Simulation summary

Si₂Ge≡Ge• centre near the SiO₂/relaxed Si₀.₂₅Ge₀.₇₅(001) interface, 0.9 Å into the Si0.25Ge0.75 from interface 1, total charge 0, reaction: Ge• + HF → Ge-F + H by RPBE (remark: one path at one site in one model; the released atom ends up bonded, not free; an end point may not be fully relaxed; the products have a lower arrangement; not checked against measurements) => energy of the final state relative to the neutral dangling bond alone and HF in the gas 0.46 eV